Calculated properties

Crystal	Space group	System	Theory	Chlorine vacancy migration energy for three-dimensional diffusion [eV]
CsTl4Cl5	P4/m	ion: Cl, by: vacancy, directions: 3	r2SCAN+rVV10 (on a learned potential's structures, which DFT didn't relax again where its forces were small, with any size correction from that potential's own relaxations)	0.27